rev-vdW-DF2//r2SCAN+rVV10 run on bare (11̄02) surface of α-Al₂O₃, etch step *Al + *OH + HCl(g) → *Al-Cl + H2O(g) (HCl turning OH into H2O; once the site has reacted with 1 HCl), periodic slab with a lateral area of 1.22 nm² (remark: not checked against measurements; includes a rearrangement after desorption) finished: desorption energy E_des of the volatile product = 1.24 eV
HSE06-D3(BJ)//r2SCAN+rVV10 run on amorphous SiO₂ surface with an F coverage of 4.1 nm⁻², etch step (*O)SiF3 + CF3(g) → *OCF3 + SiF3(g) (CF3• breaking the last Si-O back bond, from the O side; once the site has reacted with 1 HF), initial bond lengths at one Si site: Si–F 1.56, 1.56, 1.57 Å, Si–O 1.60 Å, cell area 1.45 nm² (remark: not checked against measurements; includes a rearrangement after desorption; one patch of a glass that a learned potential made; one site of one small amorphous model; the surface is metastable, as it has a lower form) finished: desorption energy of the volatile product = -0.15 eV